We ran r²SCAN on CrThS3 (space group Pnma) and found that its mean Cr on-site force constant is 122 N/m, its mean Th on-site force constant is 145 N/m and its mean S on-site force constant is 117 N/m.

We ran r2SCAN+rVV10 on tetragonal TlS (space group I4/mcm, no. 140) and found that its mean Tl on-site force constant is 74 N/m and its mean S on-site force constant is 83 N/m.

We ran r2SCAN+rVV10 on rhombohedral Sb2 Sn1 Te4 (space group R-3m, no. 166) and found that its mean Sn on-site force constant is 48 N/m, its mean Sb on-site force constant is 63 N/m and its mean Te on-site force constant is 62 N/m.

We ran r2SCAN+U on rhombohedral Fe2 O18 Se6 Sr3 (space group R-3c, no. 167) and found that its mean Sr on-site force constant is 101 N/m, its mean Fe on-site force constant is 235 N/m, its mean Se on-site force constant is 550 N/m and its mean O on-site force constant is 224 N/m.

We ran r2SCAN+U on rhombohedral Ca2 Ni1 O6 Ti1 (space group R-3, no. 148) and found that its mean Ca on-site force constant is 113 N/m, its mean Ni on-site force constant is 527 N/m, its mean Ti on-site force constant is 292 N/m and its mean O on-site force constant is 199 N/m.

We ran r2SCAN+U on orthorhombic Cr1 K3 O4 (space group Fmm2, no. 42) and found that its mean K on-site force constant is 47 N/m, its mean Cr on-site force constant is 712 N/m and its mean O on-site force constant is 201 N/m.

We ran r2SCAN+U on tetragonal Cr1 O6 Sb1 Zr1 (space group P42nm, no. 102) and found that its mean Cr on-site force constant is 324 N/m, its mean Zr on-site force constant is 338 N/m, its mean Sb on-site force constant is 556 N/m and its mean O on-site force constant is 234 N/m.

When rhombohedral B6 O18 Sn1 Sr7 (space group R-3, no. 148) is calculated with r²SCAN, the mean Sr on-site force constant is 115 N/m, the mean Sn on-site force constant is 451 N/m, the mean B on-site force constant is 618 N/m and the mean O on-site force constant is 303 N/m.